Q: What does r2SCAN+rVV10 give for rocksalt-structured AlN with 6.25% of its cation sites taken by Mg and 2.08% by Mo (relaxed lattice parameters and positions (zero stress), one Al<sub>44</sub>Mg<sub>3</sub>MoN<sub>48</sub> SQS, no configurational averaging)?
A: The average QTAIM atomic charge of Al is 2.54 e, the average QTAIM atomic charge of Mg is 1.71 e, the average QTAIM atomic charge of Mo is 2.39 e and the average QTAIM atomic charge of N is -2.49 e.

Task: estimate the r2SCAN+rVV10 result for rock salt Al0.75Sc0.25N with P on 2.08% of the anion sites (relaxed lattice parameters and positions (zero stress), one Al<sub>36</sub>Sc<sub>12</sub>PN<sub>47</sub> SQS, no configurational averaging).
Answer: average QTAIM atomic charge of Al 2.52 e, average QTAIM atomic charge of Sc 1.89 e, average QTAIM atomic charge of N -2.37 e and average QTAIM atomic charge of P -2.34 e

Q: What does r2SCAN+rVV10 give for B3-type AlN with cation-site occupancies of 4.17% Sr and 4.17% Hf (relaxed lattice parameters and positions (zero stress), one Al<sub>44</sub>Sr<sub>2</sub>Hf<sub>2</sub>N<sub>48</sub> SQS, no configurational averaging)?
A: The average QTAIM atomic charge of Al is 2.49 e, the average QTAIM atomic charge of Hf is 2.30 e, the average QTAIM atomic charge of Sr is 1.38 e and the average QTAIM atomic charge of N is -2.43 e.

Task: estimate the r2SCAN+rVV10 result for B3-type AlN with cation-site occupancies of 8.33% Ca and 8.33% Sn (relaxed lattice parameters and positions (zero stress), one Al<sub>40</sub>Ca<sub>4</sub>Sn<sub>4</sub>N<sub>48</sub> SQS, no configurational averaging).
Answer: average QTAIM atomic charge of Al 2.49 e, average QTAIM atomic charge of Sn 1.98 e, average QTAIM atomic charge of Ca 1.42 e and average QTAIM atomic charge of N -2.35 e

Task: estimate the r2SCAN+rVV10 result for tetragonal (P42/nmc) ZrO2 with Al on 12.5% of the cation sites and compensating vacancies on 3.12% of the O sites (clamped to the polar phase's (111) plane at 0% biaxial strain, in its own lowest orientation, one quasi-random Zr28Al4O62 cell) (remark: the tetragonal cell is distorted, and is tetragonal only on average).
Answer: average QTAIM atomic charge of Al 2.58 e, average QTAIM atomic charge of Zr 2.69 e and average QTAIM atomic charge of O -1.38 e

Q: What does r2SCAN+rVV10 give for layered hexagonal AlN co-doped with 8.33 cat% Ca and 8.33 cat% Ti, held flat (0% biaxial strain relative to the wurtzite phase's (0001) plane, one Al<sub>40</sub>Ca<sub>4</sub>Ti<sub>4</sub>N<sub>48</sub> SQS cell)?
A: The average QTAIM atomic charge of Al is 2.52 e, the average QTAIM atomic charge of Ca is 1.35 e, the average QTAIM atomic charge of Ti is 2.05 e and the average QTAIM atomic charge of N is -2.38 e.

Q: What does r2SCAN+rVV10 give for Al/Nb-codoped HfO<sub>2</sub> in the antipolar Pbca phase, 6.25 cation% Al and 6.25 cation% Nb (film constrained in plane to the (001) net of the polar phase, biaxially strained by 0%, own lowest-energy orientation, alloy modeled by one Hf<sub>28</sub>Al<sub>2</sub>Nb<sub>2</sub>O<sub>64</sub> SQS)?
A: The average QTAIM atomic charge of Al is 2.60 e, the average QTAIM atomic charge of Hf is 2.73 e, the average QTAIM atomic charge of Nb is 2.88 e and the average QTAIM atomic charge of O is -1.37 e.

Q: What does r2SCAN+rVV10 give for layered hexagonal (held flat) Al0.67Sc0.33N with Hf on 2.08% of the cation sites and C on 2.08% of the anion sites (stress-free, one quasi-random Al31Sc16HfCN47 cell)?
A: The average QTAIM atomic charge of Al is 2.51 e, the average QTAIM atomic charge of Sc is 1.88 e, the average QTAIM atomic charge of Hf is 2.31 e, the average QTAIM atomic charge of N is -2.28 e and the average QTAIM atomic charge of C is -2.92 e.

Task: estimate the r2SCAN+rVV10 result for wurtzite Al0.75Sc0.25N with Mg on 2.08% of the cation sites and Hf on 2.08% of the cation sites (stress-free, one quasi-random Al34Sc12HfMgN48 cell).
Answer: average QTAIM atomic charge of Al 2.50 e

Task: estimate the r2SCAN+rVV10 result for layered hexagonal phase of Al<sub>0.75</sub>Sc<sub>0.25</sub>N with zirconium on 6.25% of the cation sites and a compensating cation-vacancy concentration of 2.08% of those sites, constrained to stay flat (+1% biaxial strain relative to the wurtzite phase's (0001) plane, one Al<sub>32</sub>Sc<sub>12</sub>Zr<sub>3</sub>N<sub>48</sub> SQS cell).
Answer: average QTAIM atomic charge of Al 2.52 e, average QTAIM atomic charge of Sc 1.87 e, average QTAIM atomic charge of Zr 2.30 e and average QTAIM atomic charge of N -2.29 e

Q: What does r2SCAN+rVV10 give for layered hexagonal AlN co-doped with 8.33 cat% Mg and 8.33 cat% Hf, held flat (-1% biaxial strain relative to the wurtzite phase's (0001) plane, one Al<sub>40</sub>Mg<sub>4</sub>Hf<sub>4</sub>N<sub>48</sub> SQS cell)?
A: The average QTAIM atomic charge of Al is 2.52 e, the average QTAIM atomic charge of Mg is 1.70 e, the average QTAIM atomic charge of Hf is 2.32 e and the average QTAIM atomic charge of N is -2.44 e.

Task: estimate the r2SCAN+rVV10 result for layered hexagonal AlN co-doped with 16.7 cat% Mg and 16.7 cat% Zr, held flat (-2% biaxial strain relative to the wurtzite phase's (0001) plane, one Al<sub>32</sub>Mg<sub>8</sub>Zr<sub>8</sub>N<sub>48</sub> SQS cell).
Answer: average QTAIM atomic charge of Al 2.52 e, average QTAIM atomic charge of Mg 1.69 e, average QTAIM atomic charge of Zr 2.27 e and average QTAIM atomic charge of N -2.34 e

Task: estimate the r2SCAN+rVV10 result for HfO<sub>2</sub>:(Al,P) in the polar Pca2₁ phase, on 3.12% and 3.12% of cation sites respectively (relaxed lattice parameters and positions (zero stress), one Hf<sub>30</sub>AlPO<sub>64</sub> SQS, no configurational averaging) (remark: a more distorted form of the stress-free polar phase is lower).
Answer: average QTAIM atomic charge of Al 2.59 e, average QTAIM atomic charge of Hf 2.73 e, average QTAIM atomic charge of P 3.83 e and average QTAIM atomic charge of O -1.38 e